First-principles data

[DFT-LDA] Mg₂O₃Zn [P3̄m1, trigonal], V(O) (q = 0) center (site 3 of 4), cell size N_atoms = 48: average outward breathing displacement of the defect's nearest neighbours = 0.012 Å, maximum host-atom displacement = 0.013 Å
[r2SCAN meta-GGA] SSe₃Sr₄ [Pm3̄m, cubic], V(S) (q = 0) center, cell size N_atoms = 32: average outward breathing displacement of the defect's nearest neighbours = 0.045 Å, maximum host-atom displacement = 0.045 Å
[GGA-PBEsol] SiSn [Cm, monoclinic], Si(Sn) (q = 0) center (site 3 of 5), cell size N_atoms = 30: average outward breathing displacement of the defect's nearest neighbours = -0.180 Å, maximum host-atom displacement = 0.218 Å
[DFT-LDA] CHfNNb [R3m, rhombohedral], Nb(Hf) (q = 0) center, cell size N_atoms = 28: average outward breathing displacement of the defect's nearest neighbours = -0.007 Å, maximum host-atom displacement = 0.029 Å
[GGA-PBE] Cr₂FeO₄ [Fd3̄m, cubic], V(Fe) (q = 0) center, cell size N_atoms = 28: average outward breathing displacement of the defect's nearest neighbours = 0.099 Å, maximum host-atom displacement = 0.100 Å
[GGA-PBEsol] In₂N₇Sc₅ [C2/m, monoclinic], In(N) (q = 0) center (site 2 of 4), cell size N_atoms = 28: average outward breathing displacement of the defect's nearest neighbours = 0.268 Å, maximum host-atom displacement = 0.303 Å
[GGA-PBEsol] hexagonal La2O3 [P-3m1], neutral O vacancy (4-fold site), 30-atom cell: average outward breathing displacement of the defect's nearest neighbours = 0.071 Å, maximum host-atom displacement = 0.120 Å
[GGA-PBE] Zr3NbC4 [R-3m], neutral Zr vacancy (site 1 of 2), 32-atom cell: average outward breathing displacement of the defect's nearest neighbours = 0.080 Å, maximum host-atom displacement = 0.088 Å